Simulation summary

formula & symmetry & expt. & functional & formation energy [eV per atom] \\
\hline
cubic Ti-Rh-In compound Ti$_6$RhIn & Pm$\bar{3}$, No. 200 & - & DFT-r2SCAN & -0.28 \\
monoclinic Sc-Ru-Sn compound Sc$_{10}$Ru$_2$Sn$_5$ & Cm, No. 8 & - & DFT-r2SCAN & -0.65 \\
tetragonal NaLiZnSiTe$_4$ & I$\bar{4}$, No. 82 & - & DFT-HSE06 & -0.64 \\
tetragonal AgCdBeBS$_4$ & I$\bar{4}$, No. 82 & - & r2SCAN+rVV10 & -0.66 \\
Rb2In3Re5O20 & C2 & - & DFT-r2SCAN & -1.77 \\
TlGaO2 & I-42d & - & r2SCAN+rVV10 & -1.58 \\
orthorhombic AlSiCN & Pmn2$_1$, No. 31 & - & DFT-r2SCAN & -0.91 \\
hexagonal terbium yttrium boride TbYB4 & P6/mmm, #191 & - & r2SCAN+rVV10 & -0.65 \\
orthorhombic CaHf$_2$O$_5$ (calcium hafnium oxide) & Cmcm, No. 63 & - & DFT-r2SCAN & -3.69 \\
orthorhombic GeS & - & formation enthalpy = -69 kJ/mol, or -0.358 eV/atom (orthorhombic) & HSE06+D3 & -0.32 \\
tetragonal PbO (lead oxide) & P4/nmm, No. 129 & formation enthalpy = -219 kJ/mol (α, tetragonal) & DFT-r2SCAN & -1.25 \\
rhombohedral LiRhTe$_2$ (lithium rhodium telluride) & R$\bar{3}$m, No. 166 & - & DFT-r2SCAN & -0.62 \\
tetragonal Na$_7$AgTe$_4$ (sodium silver telluride) & P4$_2$/nmc, No. 137 & - & r2SCAN+rVV10 & -0.95 \\
trigonal Ir$_{15}$O$_2$ (iridium oxide) & P$\bar{3}$, No. 147 & - & DFT-r2SCAN & 0.12 \\
Cd3As2S8 & P-4n2 & - & HSE06+D3 & -0.31 \\
CeP2O7 & P212121 & - & r2SCAN+U & -2.88 \\